Formula	Space group	Case	Theory	Shortest Cl–Ge bond length, q = +1 [angstrom]	Cl displacement from the ideal lattice site, charge state +1 [angstrom]	Shortest Cl–Ge bond length, q = -1 [angstrom]	Cl displacement from the ideal lattice site, charge state -1 [angstrom]
ordered GeSe0.25S0.75	P-1, triclinic	Cl substitutional on S, ordered alloy, Wyckoff position 2i, coordinated by 3 Ge at an average distance of 2.44 Å	HSE06	2.53	0.10	2.43	0.46